Simulation summary

r2SCAN run on Rb2MgPu3O12 (R-3m) finished: effective mass of holes in the a–b plane = 12 m_e
r2SCAN run on Fr2NaAu2 (#15) finished: mean Bader charge on francium atoms = 0.64 e, mean Bader charge on sodium atoms = 0.76 e, mean Bader charge on gold atoms = -1.02 e
HSE06 run on PaHBr2 (#194) finished: calculated bandgap energy = 0.2 eV
r²SCAN+rVV10 run on Na3MgIn3Cl8 (R-3m) finished: energy separation between the two highest valence bands = 0.00 eV
r2SCAN run on CrCm2O6 (#15) finished: E_f = -2.9 eV/atom
r2SCAN run on YMg2Zn4 (#71) finished: density of states at the Fermi energy = 0.45 per eV per atom
r2SCAN run on CaRh6GeAs3 (#187) finished: bulk modulus B = 186 GPa
r2SCAN run on Mg2IrAu (I4/mmm) finished: E_f = -0.5 eV/atom
r2SCAN run on CuHPO4 (#148) finished: first-order pressure coefficient of the electronic gap = 15.3 meV/GPa, calculated ∂Eg/∂(ln V) = -0.64 eV, calculated hydrostatic deformation potential of the lowest direct gap (dE/d ln V) = -0.68 eV, logarithmic volume derivative of the magnetic moment = 0.04, K = 42.2 GPa
HSE06 run on CsCo2Se3 (#63) finished: calculated bandgap energy = 0.0 eV
r²SCAN+rVV10 run on ScZr2Te4 (#12) finished: shear modulus G = 35.4 GPa, Young's modulus = 88.8 GPa, Poisson's ratio = 0.25, mass density = 6.37 g/cc, K = 60.0 GPa, universal anisotropy = 0.41
r2SCAN run on Sc2Rh5CuSi2 (#127) finished: Vzz(Sc) = -2.32 ×10²¹ V/m², EFG asymmetry parameter η at the Sc site = 0.04, size of the Sc NMR quadrupolar coupling CQ = 12.3 MHz, maximum scandium nuclear quadrupole resonance (NQR) frequency = 2.64 MHz, Vzz(Cu) = 1.27 ×10²¹ V/m², EFG asymmetry parameter η at the Cu site = 0.00
r²SCAN+rVV10 run on NaCu2TaSe4 (#111) finished: Vzz(Se) = 9.03 ×10²¹ V/m², EFG asymmetry parameter η at the Se site = 0.56
r²SCAN+U+rVV10 shifted to the HSE06 gap run on Rb2MnGeI6 (#1) finished: photon energy at which the direct absorption coefficient reaches 1 μm⁻¹ = 3.32 eV, calculated absorption onset energy minus bandgap = 0.20 eV, photon energy at which the direct absorption coefficient reaches 10 μm⁻¹ = 3.42 eV, absorption coefficient at 589 nm from direct transitions = 0.00 per μm, ideal solar cell efficiency η (thickness L = 0.5 μm, direct absorption) = 2.0 %
r2SCAN run on SrScO(BO3) (#62) finished: effective mass of holes in the a direction = 1.2 m_e, c-axis hole effective mass = 3.2 m_e, b-axis hole effective mass = 6.5 m_e
r2SCAN run on Sc2Zn3Ge (Fmmm) finished: per-atom electron population of the occupied Sc(3d) states = 2.2, occupied Sc 3d band center relative to the Fermi level = -1.86 eV, per-atom electron population of the occupied Zn(3d) states = 9.9, occupied Zn 3d band center relative to the Fermi level = -7.63 eV, per-atom electron population of the occupied Ge(4s) states = 1.5, occupied Ge 4s band center relative to the Fermi level = -9.19 eV
r2SCAN run on Mg5Pd4Al4 (I4/m) finished: second-order elastic constant C11 = 115 GPa, second-order elastic constant C12 = 58.6 GPa, second-order elastic constant C13 = 83.7 GPa, second-order elastic constant C33 = 97.1 GPa, second-order elastic constant C44 = 60.3 GPa, second-order elastic constant C66 = 39.2 GPa
r2SCAN run on InGa2AlS6 (#15) finished: size of the Ga NMR quadrupolar coupling CQ = 10.4 MHz, maximum gallium nuclear quadrupole resonance (NQR) frequency = 5.96 MHz, Vzz(Al) = -0.63 ×10²¹ V/m², EFG asymmetry parameter η at the Al site = 0.82, size of the Al NMR quadrupolar coupling CQ = 2.22 MHz, maximum aluminum nuclear quadrupole resonance (NQR) frequency = 0.605 MHz
r2SCAN run on CsAsBrF3 (#2) finished: mean atomic volume = 24 A^3/atom
r2SCAN run on TaW2B4 (#71) finished: mean atomic volume = 10 A^3/atom
r²SCAN+U run on Ca9Y3Co4O24 (P1) finished: mean Bader charge on calcium atoms = 1.58 e, mean Bader charge on yttrium atoms = 2.22 e, mean Bader charge on cobalt atoms = 1.75 e, mean Bader charge on oxygen atoms = -1.16 e
r2SCAN run on Pt6ZnGa (P4/mmm) finished: real permittivity ε′ at 633 nm = 7.2, optical dielectric constant (imaginary part, 633 nm) = 31
r²SCAN+rVV10 run on NaLiGe2Cl6 (#146) finished: size of the Li NMR quadrupolar coupling CQ = 0.041 MHz, maximum lithium nuclear quadrupole resonance (NQR) frequency = 0.021 MHz
r2SCAN run on Zr2IrCu (Pmc21) finished: calculated SOC-corrected band gap = 0.00 eV